Relaxed structures from a DFT study of Ru substituting for Ni at the coincidence interface of Si-terminated NiSi2(111) with O-terminated α-quartz SiO2(0001)

They can include metastable forms and reference structures, such as a clean host or a free molecule. Learned potentials proposed many of the starting structures, and made any amorphous part.

A slab (Ni36O48RuSi94), relaxed in r2SCAN with the first 33 atoms held:
179
Lattice="9.52 3.2978 0 -7.616 6.5957 0 0 0 39.83" pbc="T T F"
Si -4.753 6.442 14.971
Si -0.022 7.899 14.964
Si -1.244 3.285 15.147
Si 3.394 4.51 15.31
O 3.27 1.289 15.575
O 0.032 6.485 15.743
O -1.68 4.636 15.944
O 0.027 9.118 16.041
O -0.311 2.35 16.1
O 2.839 5.8 16.13
O -5.038 5.407 16.185
O 3.867 3.497 16.533
Si -0.934 5.776 16.896
Si 3.783 1.877 17.036
Si 0.15 2.378 17.685
Si 2.154 5.787 17.652
Si 0.15 8.963 17.681
Si -5.512 5.615 17.757
Si 5.957 5.669 17.897
Ni -1.815 7.686 18.267
Ni 2.075 1.288 18.502
Ni 4.016 4.518 18.508
Ni 0.282 4.607 18.478
Ni 7.779 4.514 18.612
Ni 2.062 7.893 18.561
Ni -3.65 4.499 18.675
Si 0.188 0.184 19.118
Si 5.871 3.309 19.104
Si 3.953 6.721 19.136
Si 2.116 3.443 19.202
Si -1.652 3.479 19.181
Si -3.659 6.703 19.183
Si 0.157 6.785 19.164
O 6.504 5.01 6.501
O -1.655 6.466 6.522
O 3.001 8.06 6.524
O 1.878 3.204 6.596
O 7.271 3.973 7.474
O 2.554 2.158 7.624
O 3.385 6.952 7.632
O -1.049 5.498 7.661
Si 6.283 5.103 8.099
Si -2.121 6.657 8.06
Si 2.556 8.284 8.062
Si 1.56 3.321 8.178
O -3.594 6.277 8.533
O 1.029 8.225 8.508
O 0.141 2.889 8.775
O 4.914 4.625 8.768
O -2.545 2.991 8.956
O -6.207 6.033 9.016
O -1.57 7.863 8.977
O 2.234 4.482 9.079
Si -0.123 8.195 9.631
Si -1.129 3.174 9.731
Si -4.748 6.305 9.655
Si 3.676 4.712 9.794
O -0.961 4.663 10.332
O 2.785 1.158 10.361
O 7.364 3.02 10.397
O 3.719 6.164 10.496
O -4.414 5.137 10.733
O 0.255 7.021 10.681
O 3.826 3.552 10.916
O -1.154 2.113 10.952
Si -0.329 5.701 11.402
Si 3.157 2.211 11.525
Si 4.39 7.217 11.524
Si 7.904 3.998 11.573
O 1.78 2.587 12.3
O 9.204 3.347 12.257
O 0.897 5.058 12.25
O -1.57 6.127 12.333
O 3.188 7.818 12.397
O 4.251 1.547 12.495
O 5.468 6.495 12.488
O 6.718 4.211 12.666
Si 1.129 3.763 13.207
Si 2.361 8.914 13.216
Si -2.46 7.067 13.276
Si 5.926 5.339 13.523
O -0.341 3.455 13.807
O 1.262 8.059 14.028
O -3.474 6.052 14.056
O -6.125 6.487 14.112
O -1.446 7.941 14.194
O 4.628 4.769 14.309
O 2.151 3.992 14.435
O -2.619 2.597 14.682
Si -1.744 7.79 20.62
Si 0.225 4.544 20.741
Si 4 4.477 20.738
Si 2.104 1.248 20.753
Si 7.815 4.537 20.818
Si 2.093 7.836 20.788
Si -3.571 4.552 20.857
Ni 5.906 3.39 21.524
Ni 4.012 6.693 21.529
Ni 0.201 0.146 21.583
Ni -1.668 3.435 21.605
Ni 2.104 3.438 21.612
Ni -3.618 6.742 21.596
Ni 0.174 6.748 21.566
Si 0.214 2.33 22.327
Si 4.002 2.329 22.296
Si -5.521 5.615 22.29
Si -1.701 5.644 22.314
Si 2.084 5.641 22.292
Si 5.924 5.61 22.278
Si 0.195 8.934 22.292
Si 5.894 3.429 23.844
Si 0.195 0.136 23.896
Si -1.688 3.441 23.904
Si 2.105 3.431 23.901
Si -3.606 6.71 23.887
Si 4.001 6.715 23.86
Si 0.198 6.75 23.875
Ni 4.006 2.308 24.618
Ni -5.513 5.596 24.631
Ni -1.685 5.639 24.649
Ni 2.091 5.647 24.641
Ni 5.908 5.634 24.611
Ni 0.178 8.957 24.627
Ni 0.205 2.331 24.661
Si 4.001 4.527 25.345
Si 2.102 1.19 25.404
Si -3.595 4.529 25.413
Si 0.221 4.538 25.444
Si 7.79 4.559 25.428
Si -1.702 7.831 25.416
Si 2.082 7.839 25.405
Si 3.99 2.251 26.944
Si 0.19 2.326 26.987
Si -1.627 5.652 26.99
Si 5.81 5.695 27.035
Si 0.156 8.97 26.973
Si -5.506 5.482 27.058
Si 2.187 5.7 27.072
Ni 4.003 4.392 27.578
Ni 2.078 1.164 27.681
Ni 0.242 4.524 27.74
Ni -3.471 4.593 27.686
Ni 7.78 4.586 27.719
Ni -1.697 7.835 27.721
Ni 1.985 7.905 27.666
Si 0.162 0.138 28.51
Si 2.117 3.384 28.458
Si 5.89 3.433 28.489
Si -3.597 6.735 28.506
Si -1.673 3.455 28.568
Si 0.204 6.727 28.583
Ni 4.007 6.723 28.557
Si 3.944 4.678 29.832
Si 2.097 1.2 30.026
Si -3.78 4.446 29.994
Si 2.241 7.791 29.988
Si 0.166 4.463 30.136
Si 7.791 4.465 30.058
Si -1.752 7.822 30.12
Ni 2.128 3.404 30.687
Ni 5.801 3.452 30.727
Ni 0.218 0.138 30.78
Ni -3.68 6.66 30.763
Ni -1.757 3.348 30.887
Ru 0.236 6.729 30.937
Ni 3.911 6.625 31.05
Si 3.902 2.174 31.629
Si -5.558 5.609 31.642
Si -1.797 5.64 31.599
Si 0.168 9.018 31.639
Si 0.305 2.256 31.721
Si 5.908 5.634 31.673
Si 1.94 5.409 31.997
Ni 4.048 4.402 32.176
Si -1.602 2.203 33.185
Si 2.132 3.254 33.154
Si 6.29 3.626 33.165
Si -2.732 4.182 33.181
Si 4.351 7.074 33.295
